crystal & symmetry & functional & volume-specific absorption cross-section σ_abs/V of a small sphere in H₂O (400–700 nm) [μm²/μm³] & volume-specific absorption cross-section σ_abs/V of a small sphere in H₂O (700–1350 nm) [μm²/μm³] \\
\hline
Zr₂AuSb₃ & P4̄m2, No. 115 & r2SCAN & 12 & 5.6 \\
YAlGe & I4/mmm, No. 139 & r2SCAN & 12 & 4.9 \\
CaYMg₁₄ & P6̄m2, No. 187 & r2SCAN & 14 & 1.9 \\
HfPt₉Al₂ & P4/mmm, No. 123 & r2SCAN & 8.5 & 3.5 \\